Computed values

We ran r2SCAN on BaAu3Al2 in Cmcm and found that its mean interband ε2 from 800 to 2500 nm is 36.

We ran r2SCAN on Cu2AgAu8 in Cmmm and found that its mean interband ε2 from 800 to 2500 nm is 40.

We ran r2SCAN on YIrP in I4_1md and found that its mean interband ε2 from 800 to 2500 nm is 22.

We ran r2SCAN on ScRhIn in Pnma and found that its mean interband ε2 from 800 to 2500 nm is 35.